Computed values

pristine (0001) facet of α-phase Al2O3, F atom (bonded to Al of the surface; F-surface Al 1.66 Å) of the adsorbed product of the step WF5* → WF4* + F* (earlier: WF6 dissociates at its bond to F), adsorbed at a surface density of 0.73 × 10¹⁴ per cm² / HSE06 ΔSCF on r2SCAN+rVV10 geometries (remark: not checked against measurements; the product may have lower forms) / F 1s core-level shift (CLS) from the line of F bound to W in gas-phase WF6 -5.04 eV
OH-terminated amorphous HfO2 (6.7 OH nm⁻²), F atom (bonded to C) of intact adsorbed CH2F2, adsorbed at a surface density of 0.84 × 10¹⁴ per cm² / r2SCAN ΔSCF on r2SCAN+rVV10 geometries (remark: not checked against measurements; one small patch, and a learned potential made the glass) / F 1s core-level shift (CLS) from the line of F bound to C in gas-phase CH2F2 -1.09 eV / ΔBE_initial(F 1s) vs. F bonded to C in CH2F2(g) 0.57 eV / screening contribution to the F 1s binding energy shift with respect to F bound to C in gaseous CH2F2 -1.66 eV
TMS-functionalized α-cristobalite SiO2(101) with 2.4 O-TMS and 2.4 OH per nm², F atom (in C5H2F6O2; bonded to C; one of 6 alike) of reacted hexafluoroacetylacetone (enol) (turned into C6H5F6O2 (with CH3 from the slab, on Si)), adsorbed at a surface density of 0.61 × 10¹⁴ per cm² / HSE06 ΔSCF on r2SCAN+rVV10 geometries (remark: not checked against measurements; one of several forms of this termination; other products may be lower) / ΔEB(F 1s) vs. F bonded to C in gas-phase Hhfac, mean of 6 alike atoms -1.49 eV
bare (111) surface of cubic bixbyite In2O3, F atom (bonded to In of the surface) of reacted ClF3 (split into ClF2 (on In and O) and F (on In)), adsorbed at a surface density of 0.56 × 10¹⁴ per cm² / HSE06 ΔSCF on r2SCAN+rVV10 geometries (remark: not checked against measurements; other products may be lower) / F 1s core-level shift vs. the mean of the 3 F atoms bonded to Cl in gas-phase ClF3 -4.29 eV
pristine iridium (111) substrate, F atom (bonded to Ir of the surface) of reacted SF4 (split into F3S (on Ir) and F (on Ir)), adsorbed at a surface density of 0.98 × 10¹⁴ per cm² / PBEsol ΔSCF on r2SCAN+rVV10 geometries (remark: not checked against measurements; other products may be lower) / ΔEB(F 1s) + Φ(adsorbate-free surface), relative to the average over 4 F bonded to S in gaseous SF4 -6.35 eV
bare monoclinic ZrO2(-111), F atom (bonded to 2 Zr of the surface) of reacted hexafluorobutadiene (split into C4F4 (on O and Zr) and 2 × F (on Zr)), coverage 0.75 per nm² / HSE06 ΔSCF on r2SCAN+rVV10 geometries (remark: not checked against measurements; other products may be lower) / ΔEB(F 1s) relative to gas-phase C4F6, F bonded to C at 1.35 Å -4.81 eV
clean β-Ga2O3(010) surface, F atom (bonded to Ga of the surface) of reacted MoF6 (split into F4Mo (on Ga and O) and 2 × F (on Ga)), adsorbed at a surface density of 0.73 × 10¹⁴ per cm² / HSE06 ΔSCF on r2SCAN+rVV10 geometries (remark: not checked against measurements; the surface is metastable, as it has a lower form; other products may be lower) / F 1s core-level shift (CLS) from the line of F bound to Mo in gas-phase MoF6 -3.76 eV
pristine p(2×2)-reconstructed Ge(100) with buckled dimers, F atom (in F4W; bonded to W; F-W 1.84 Å; one of 2 alike) of the adsorbed product of the step WF5* → WF4* + F* (earlier: WF6 dissociates at its bond to F), adsorbed at a surface density of 0.78 × 10¹⁴ per cm² / PBEsol ΔSCF on r2SCAN+rVV10 geometries (remark: not checked against measurements; the product may have lower forms; less sure, as electrons probably drifted into a level that the hole pulls down) / F 1s core-level shift (CLS) from the line of F bound to W in gas-phase WF6 -3.78 eV
clean (110)-oriented GaAs surface, F atom (bonded to B; F-B 1.38 Å; one of 2 alike) of intact adsorbed BF3, adsorbed at a surface density of 0.74 × 10¹⁴ per cm² / PBEsol ΔSCF on r2SCAN+rVV10 geometries (remark: not checked against measurements) / F 1s core-level shift (CLS) from the line of F bound to B in gas-phase BF3 -3.96 eV
clean (10-10)-oriented AlN surface, F atom (in BF2; bonded to B, and to Al of the surface) of reacted BF3 (split into BF2 (on Al and N) and F (on Al)), adsorbed at a surface density of 1.08 × 10¹⁴ per cm² / HSE06 ΔSCF on r2SCAN+rVV10 geometries (remark: not checked against measurements; other products may be lower) / F 1s core-level shift (CLS) from the line of F bound to B in gas-phase BF3 -1.60 eV
wurtzite BeO [P63mc], F on O's site next to a vacancy of O, charge -1, atom: F with 3 Be at 1.62 to 1.75 Å, part of the defect / PBEsol ΔSCF on r2SCAN geometries (remark: such values missed their lab check, which had only other elements) / F 1s binding energy minus that of fluorine substituting for oxygen in charge state +1 -2.02 eV
4H-SiC, complex formed by a fluorine dopant on a carbon site and a titanium dopant on a silicon site, 4H polytype, charge +1, on the C site with 4 Si at 1.88 to 1.90 Å and the Si site with 4 C at 1.88 to 1.89 Å, atom: F with 2 Si at 1.85 Å and 1 Ti at 2.14 Å, part of the defect / HSE06 ΔSCF on r2SCAN geometries (remark: such values missed their lab check, which had only other elements) / F 1s binding energy minus that of fluorine substituting for carbon in charge state +1 0.48 eV
bare NiAl(110), F atom (in C4F4; bonded to C; F-C 1.31 Å; one of 2 alike) of reacted hexafluorobutadiene (split into 2 × F (on Al) and C4F4 (on Al and Ni)), coverage 1.08 per nm² / RPBE ΔSCF on r2SCAN+rVV10 geometries (remark: not checked against measurements; other products may be lower) / ΔEB(F 1s) + Φ(adsorbate-free surface), relative to gaseous C4F6 F bonded to C at 1.31 Å -2.56 eV
amorphous InGaZnO4 with 6.9 OH per nm², F atom (bonded to In of the surface; F-surface In 2.09 Å) of reacted ClF3 (split into ClF2O (with O from the slab, on In) and F (on In)), coverage 0.86 per nm² / HSE06 ΔSCF on r2SCAN+rVV10 geometries (remark: not checked against measurements; one small patch, and a learned potential made the glass; the surface is metastable, as it has a lower form; other products may be lower) / F 1s core-level shift vs. the mean of the 3 F atoms bonded to Cl in gas-phase ClF3 -5.40 eV
pristine (10-10)-oriented slab of wurtzite-phase ZnO, F atom (in F4W; bonded to W, and to Zn of the surface) of the adsorbed product of the step WF5* → WF4* + F* (earlier: WF6 dissociates at its bond to F), adsorbed at a surface density of 0.75 × 10¹⁴ per cm² / PBEsol ΔSCF on r2SCAN+rVV10 geometries (remark: not checked against measurements; the product may have lower forms; less sure, as electrons probably drifted into a level that the hole pulls down) / F 1s core-level shift (CLS) from the line of F bound to W in gas-phase WF6 -3.22 eV
clean β-Si3N4(0001) surface, F atom (bonded to C; one of 3 alike) of intact adsorbed CF4, adsorbed at a surface density of 0.67 × 10¹⁴ per cm² / PBEsol ΔSCF on r2SCAN+rVV10 geometries (remark: not checked against measurements; the surface is metastable, as it has a lower form; at best metastable, as a reacted form is lower; less sure, as electrons probably drifted into a level that the hole pulls down) / F 1s core-level shift (CLS) from the line of F bound to C in gas-phase CF4 0.35 eV
clean (100)-oriented TiN surface, F atom (bonded to Ti of the surface; one of 3 alike) of reacted SF4 (split into FS (on Ti) and 3 × F (on Ti)), adsorbed at a surface density of 0.86 × 10¹⁴ per cm² / PBEsol ΔSCF on r2SCAN+rVV10 geometries (remark: not checked against measurements; other products may be lower) / ΔEB(F 1s) + Φ(adsorbate-free surface), relative to the average over 4 F bonded to S in gaseous SF4 -7.13 eV
clean (110)-oriented RuAl surface, F atom (bonded to Ta, and to Ru of the surface; one of 2 alike) of intact adsorbed TaF5, adsorbed at a surface density of 1.00 × 10¹⁴ per cm² / r2SCAN ΔSCF on r2SCAN+rVV10 geometries (remark: not checked against measurements) / ΔEB(F 1s) + Φ(adsorbate-free surface), relative to the average over 5 F bonded to Ta in gaseous TaF5 -4.01 eV / initial-state part of the F 1s shift (relative to F bonded to Ta in gaseous TaF5, a mean over 5 such atoms, after adding the adsorbate-free surface's work function) -0.80 eV / final-state (screening) part of the F 1s shift (relative to F bonded to Ta in gaseous TaF5, a mean over 5 such atoms, after adding the adsorbate-free surface's work function) -3.21 eV
Si0.5Ge0.5(100)-(2×1), with one H on each dimer atom, F atom (in C4F6; bonded to C; F-C 1.34 Å; one of 3 alike) of reacted hexafluorobutadiene (inserted into a surface Ge-Si bond), coverage 0.82 per nm² / r2SCAN ΔSCF on r2SCAN+rVV10 geometries (remark: not checked against measurements; one random arrangement of the alloy; other products may be lower) / core-level F 1s binding-energy shift (relative to F bonded to C in gaseous C4F6, a weighted mean over 6 such atoms) -2.07 eV / initial-state part of the F 1s shift (relative to F bonded to C in gaseous C4F6, a weighted mean over 6 such atoms) -0.39 eV / final-state (screening) part of the F 1s shift (relative to F bonded to C in gaseous C4F6, a weighted mean over 6 such atoms) -1.68 eV
Si-terminated bare CoSi2(111) surface (outermost trilayer Si-Co-Si), F atom (bonded to Si of the surface; one of 3 alike) of reacted ClF3 (split into Cl (on Si) and 3 × F (on Si)), adsorbed at a surface density of 0.91 × 10¹⁴ per cm² / r2SCAN ΔSCF on r2SCAN+rVV10 geometries (remark: not checked against measurements; other products may be lower) / ΔEB(F 1s) + Φ(adsorbate-free surface), relative to the average over 3 F bonded to Cl in gaseous ClF3 -2.87 eV / initial-state part of the F 1s shift (relative to F bonded to Cl in gaseous ClF3, a mean over 3 such atoms, after adding the adsorbate-free surface's work function) -1.03 eV / final-state (screening) part of the F 1s shift (relative to F bonded to Cl in gaseous ClF3, a mean over 3 such atoms, after adding the adsorbate-free surface's work function) -1.84 eV
H–Si(100)(2×1) with one Si–H bond per dimer atom, F atom (in C4F5; bonded to C; F-C 1.36 Å) of reacted hexafluorobutadiene (split into C4F5 (on Si) and F (on Si)), adsorbed at a surface density of 0.85 × 10¹⁴ per cm² / r2SCAN ΔSCF on r2SCAN+rVV10 geometries (remark: not checked against measurements; other products may be lower) / ΔEB(F 1s) relative to gas-phase C4F6, F bonded to C at 1.35 Å -1.93 eV / initial-state part of the F 1s shift (relative to F bonded to C in gaseous C4F6, F-C 1.35 Å) -0.38 eV / final-state (screening) part of the F 1s shift (relative to F bonded to C in gaseous C4F6, F-C 1.35 Å) -1.55 eV
tetragonal TiSrO3 [I4/mcm], complex formed by an aluminum dopant on a titanium site and a fluorine dopant on an oxygen site, charge 0, on the O site with 2 Ti at 1.96 Å and 4 Sr at 2.76 Å, atom: F with 1 Al at 1.95 Å, 1 Ti at 2.21 Å and 4 Sr at 2.71 to 2.84 Å, part of the defect / r2SCAN ΔSCF (remark: such values missed their lab check, which had only other elements) / F 1s binding energy minus that of fluorine substituting for oxygen in charge state +1 0.14 eV / initial-state F 1s binding-energy shift with respect to the F_O defect with charge +1 -0.02 eV / final-state screening term in ΔEB(F 1s) relative to F_O(q = +1) 0.16 eV
fluorite CaF2, complex formed by a sodium dopant on a calcium site and a hydrogen interstitial, charge 0, atom: F with 1 H at 1.13 Å, 1 F at 2.26 Å, 3 Ca at 2.48 to 2.52 Å and 1 Na at 2.54 Å, 1.1 Å from the defect / HSE06 ΔSCF on r2SCAN geometries (remark: such values missed their lab check, which had only other elements) / F 1s binding energy shift with respect to the pristine bulk 1.91 eV
bare Ru(0001), F atom (in F3S; bonded to S; F-S 1.63 Å; one of 2 alike) of reacted SF4 (split into F3S (on Ru) and F (on Ru)), coverage 0.99 per nm² / PBEsol ΔSCF on r2SCAN+rVV10 geometries (remark: not checked against measurements; other products may be lower) / ΔEB(F 1s) + Φ(adsorbate-free surface), relative to the average over 4 F bonded to S in gaseous SF4 -3.98 eV
pristine cobalt (0001) substrate, F atom (bonded to W) of intact adsorbed WF6, adsorbed at a surface density of 1.19 × 10¹⁴ per cm² / r2SCAN ΔSCF on r2SCAN+rVV10 geometries (remark: not checked against measurements; partly dissociated, with a bond stretched by over 18%) / F 1s BE shift (after adding the work function of the surface without adsorbates, reference: F attached to W in WF6 vapor) -4.71 eV / F 1s BE shift, initial-state part (adsorbate-free surface WF added, reference: F bonded to W in gas-phase WF6) -1.86 eV / F 1s BE shift due to final-state effects, referenced to F bound to W in WF6 vapor (WF of the adsorbate-free surface added to the BE) -2.85 eV
pristine copper (111) substrate, F atom (bonded to S; F-S 1.57 Å; one of 2 alike) of intact adsorbed SF4, adsorbed at a surface density of 1.14 × 10¹⁴ per cm² / RPBE ΔSCF on r2SCAN+rVV10 geometries (remark: not checked against measurements) / ΔEB(F 1s) + Φ(adsorbate-free surface), relative to gaseous SF4 F bonded to S at 1.56 Å -3.80 eV
rutile TiO2 [P42/mnm], complex formed by an aluminum dopant on a titanium site and a fluorine dopant on an oxygen site, charge 0, atom: F with 1 Al at 1.91 Å, 2 Ti at 2.16 to 2.18 Å and 1 O at 2.47 Å, part of the defect / PBEsol ΔSCF on r2SCAN geometries (remark: such values missed their lab check, which had only other elements) / F 1s binding energy minus that of fluorine substituting for oxygen in charge state +1 0.28 eV
pristine C54 TiSi2(001), F atom (bonded to Si) of intact adsorbed SiF2, adsorbed at a surface density of 0.64 × 10¹⁴ per cm² / PBEsol ΔSCF on r2SCAN+rVV10 geometries (remark: not checked against measurements; the thin slab distorts; the surface is metastable, as it has a lower form; a bond of the surface opens) / F 1s BE shift (after adding the work function of the surface without adsorbates, reference: F attached to Si in SiF2 vapor) -3.42 eV
MgO, complex formed by a fluorine dopant on an oxygen site and a nitrogen dopant on an oxygen site, charge 0, atom: F with 6 Mg at 2.14 to 2.28 Å, part of the defect / HSE06 ΔSCF on r2SCAN geometries (remark: such values missed their lab check, which had only other elements) / F 1s binding energy minus that of fluorine substituting for oxygen in charge state +1 -0.55 eV
GaN, complex formed by a fluorine dopant on a nitrogen site and a magnesium dopant on a gallium site, charge -1, atom: F with 2 Ga at 1.90 to 2.20 Å and 1 Mg at 1.91 Å, part of the defect / HSE06 ΔSCF on r2SCAN geometries (remark: such values missed their lab check, which had only other elements) / F 1s binding energy minus that of fluorine substituting for nitrogen in charge state +2 -2.37 eV
pristine aluminum (111) substrate, F atom (bonded to 2 Al of the surface; one of 2 alike) of reacted ClF3 (split into Cl (on Al) and 3 × F (on Al)), adsorbed at a surface density of 0.91 × 10¹⁴ per cm² / r2SCAN ΔSCF on r2SCAN+rVV10 geometries (remark: not checked against measurements; other products may be lower) / ΔEB(F 1s) + Φ(adsorbate-free surface), relative to the average over 3 F bonded to Cl in gaseous ClF3 -3.49 eV / initial-state part of the F 1s shift (relative to F bonded to Cl in gaseous ClF3, a mean over 3 such atoms, after adding the adsorbate-free surface's work function) -1.22 eV / final-state (screening) part of the F 1s shift (relative to F bonded to Cl in gaseous ClF3, a mean over 3 such atoms, after adding the adsorbate-free surface's work function) -2.27 eV